Computed values

| formula | space group | system | method | shear modulus G [GPa] | elastic modulus [GPa] |
|---|---|---|---|---|---|
| CdGa2SiAs4 | I-42m | - | r²SCAN+rVV10 | 41 | 103 |
| HoRhO3 | P21/m | - | r²SCAN+U | 43 | 119 |
| monoclinic CoPtP3S | P21 | no spin | r2SCAN | 128 | 307 |
| orthorhombic RhCuSi | Pnma | - | PBEsol | 36 | 101 |
| Cu2FeO2(BO3) | P21/c | - | r²SCAN+U | 56 | 150 |
| monoclinic LiCuF4 | P21/c | - | r2SCAN | 41 | 102 |
| orthorhombic CsCuO | Cmce | - | r²SCAN+U | 6 | 17 |
| orthorhombic Ba3SnS | Pnma | - | r2SCAN | 14 | 36 |
| trigonal GaAlGeSiAs2 | P3m1 | - | r²SCAN+rVV10 | 51 | 125 |
| monoclinic CrTiO2N | Cc | - | r2SCAN | 111 | 286 |
| monoclinic LuMn4Be10SiAs9 | Cm | - | r2SCAN | 49 | 123 |
| tetragonal Nb2GeSi2As | P4mm | - | PBEsol | 121 | 292 |
| cubic Ni2BeAl | Fm-3m | - | r2SCAN | 57 | 155 |
| rhombohedral HgBe4Te4 | R3m | - | r2SCAN | 14 | 38 |
| tetragonal Sr4TiNb3O12 | P4/mmm | - | r2SCAN | 98 | 251 |
| tetragonal PbSc2O2 | I4/mmm | - | r2SCAN | 31 | 82 |